{"compound": "SF4 (sulphur tetrafluoride)", "space_group": "Fdd2, No. 43", "method": "rev-vdW-DF2", "total magnetic moment per atom [μB per atom]": 0.00}
{"compound": "LiNiO2 (lithium nickelate)", "space_group": "Pmmn, No. 59", "method": "r²SCAN+U", "rigidity modulus [GPa]": 93, "modulus of elasticity [GPa]": 227}
{"compound": "Ga4SbAs3", "space_group": "P-43m", "method": "r²SCAN+rVV10", "total magnetic moment per atom [μB per atom]": 0.00}
{"compound": "Mg3MoN4", "space_group": "I-42m", "method": "HSE06", "V/N [A^3/atom]": 12.8}
{"compound": "CaHf5TiTaCo7Sb7As", "space_group": "R3m", "method": "r2SCAN", "rigidity modulus [GPa]": 75, "modulus of elasticity [GPa]": 187}
{"compound": "BiMnGaO5", "space_group": "Pbam, No. 55", "method": "r²SCAN+U", "rigidity modulus [GPa]": 75, "modulus of elasticity [GPa]": 192}
{"compound": "(As2)(S6)2(As4O6)2", "space_group": "R-3m, No. 166", "method": "derived from the Bethe-Salpeter equation (on r²SCAN's bands) and from G0W0 with the Bethe-Salpeter equation (from r²SCAN)", "relative singlet–triplet splitting (ES − ET)/ES [%]": 39}
{"compound": "W4MoReO16F2", "space_group": "C2/m, No. 12", "method": "r2SCAN", "enthalpy of formation [eV/atom]": -2.27}
{"compound": "ordered BeTe0.5Se0.5", "space_group": "I-42d, No. 122", "system": "carriers: holes", "method": "a model fitted to full electron-phonon transport (PBEsol, on bands fitted to HSE06's, with spin-orbit coupling)", "p-type PF_max (averaged over directions, model fitted to full electron-phonon matrix elements) [μW/(cm K²)]": 24}
{"compound": "Sr2WO5", "space_group": "Pna21, No. 33", "method": "r²SCAN+U", "calculated density [g/cc]": 6.62, "energy relative to the most stable decomposition products [meV/atom]": 13}
{"compound": "Pt12Ga3Sb", "space_group": "P4/mmm, No. 123", "method": "r2SCAN", "total magnetic moment per atom [μB per atom]": 0.00}
{"compound": "MnBe2", "space_group": "P63/mmc, No. 194", "method": "r2SCAN", "V/N [A^3/atom]": 9.3}
{"compound": "KMoOCl2F3 (0 0 1)", "space_group": "P-1, No. 2", "method": "r²SCAN+rVV10", "E_vac − E_VBM [eV]": 8.41}
{"compound": "PtI2", "space_group": "I4/mmm", "method": "r2SCAN", "calculated density [g/cc]": 7.05, "energy relative to the most stable decomposition products [meV/atom]": 31, "E_coh [eV/atom]": 2.91, "Fermi-level density of states [per eV per atom]": 0.08, "experiment": "PtI2 (P21/c): density 7.65 g/cm³; PtI2 (phase not stated): cohesive energy 2.87 eV per atom (heats of formation)"}
{"compound": "PbSc2O4", "space_group": "Pnma, No. 62", "method": "r²SCANh", "enthalpy of formation [eV/atom]": -3.04}
{"compound": "YZrPd6", "space_group": "P4/mmm, No. 123", "method": "phonons alone in r²SCAN, at 300 K", "electronic mean free path ℓ at T = 300 K from r²SCAN, with any spin–orbit coupling correction included [nm]": 41.1, "phonon contribution to the electrical resistivity at 300 K at the r2SCAN level, with any spin-orbit coupling (SOC) correction included [μΩ cm]": 6.19}
{"compound": "NaCuO2 (sodium cuprate(III))", "space_group": "C2/m, No. 12", "system": "temperature: 300, grain: 50", "method": "Boltzmann equation in PET-MAD, on a structure that the potential relaxed and DFT didn't", "orientationally averaged κph at T = 300 K from the BTE with MLIP force constants [W m-1 K-1]": 16.89, "phonon thermal conductivity in the direction of highest conductivity at 300 K from Boltzmann transport calculations with an ML potential [W m-1 K-1]": 35.14, "lowest principal lattice thermal conductivity (LTC) at 300 K from a phonon BTE calculation with a machine learning potential (MLP) [W m-1 K-1]": 5.76, "κL anisotropy (max/min) at 300 K from the phonon BTE with an ML potential": 6.10, "directionally averaged lattice thermal conductivity κL of the isotopically pure crystal at 300 K from the phonon BTE with an ML potential [W m-1 K-1]": 17.03, "phonon ⟨Γ/ω⟩ at 300 K (MLIP, BTE) [%]": 2.06}
{"compound": "Ti3InN", "space_group": "Pm-3m", "method": "r2SCAN", "maximum atomic magnetic moment μ_max [Bohr magnetons]": 0.38, "volume magnetization μ0M [T]": 0.00, "absolute spin polarisation at the Fermi level [%]": 0.00, "energy gain of the FM state over the most stable alternative spin configuration [meV per magnetic atom]": -8}
{"compound": "Si7As5", "space_group": "P2/m, No. 10", "method": "HSE06", "calculated minimum direct band gap [eV]": 1.82}
{"compound": "MoO3 (molybdic oxide)", "space_group": "Ama2, No. 40", "method": "r²SCAN+U", "rigidity modulus [GPa]": 40, "modulus of elasticity [GPa]": 92}
{"compound": "ScHfTiN3", "space_group": "Imm2, No. 44", "method": "r2SCAN", "calculated density [g/cc]": 8.02, "energy relative to the most stable decomposition products [meV/atom]": 35, "E_coh [eV/atom]": 6.93, "Fermi-level density of states [per eV per atom]": 0.34}
{"compound": "La3Ni3Si7 (1 2 0)", "space_group": "Amm2, No. 38", "system": "NSP calculation", "method": "r2SCAN", "surface energy σ [J m⁻²]": 1.39}
{"compound": "Sc7TiN8", "space_group": "Fm-3m, No. 225", "method": "r2SCAN", "V/N [A^3/atom]": 11.1}
{"compound": "TlScSe2", "space_group": "R-3m, No. 166", "method": "r²SCAN+rVV10", "calculated density [g/cc]": 6.59, "energy relative to the most stable decomposition products [meV/atom]": -45, "E_coh [eV/atom]": 4.45}